Computed values

monoclinic HfO₂ in P2₁/c, tantalum interstitial (Taᵢ), charge +2, spin 1/2, about C1 symmetry, nucleus: Hf with 7 O at 2.05 to 2.25 Å, 3.83 Å from the atom with the most spin by r2SCAN on HSE06 geometries (remark: hardly checked against measurements for such a metal; the isotropic part lacks core polarization) → isotropic hyperfine coupling constant of ¹⁷⁷Hf 7.48 MHz, dipolar ¹⁷⁷Hf hyperfine coupling constant T (A∥ = a_iso + 2T) 0.41 MHz